crystal  space group  functional  r2SCAN superconducting critical temperature from the anisotropic Eliashberg equations with any spin–orbit coupling (SOC) correction applied [K]
Li3Sc5O8  R-3m  anisotropic Eliashberg theory in r²SCAN  4.1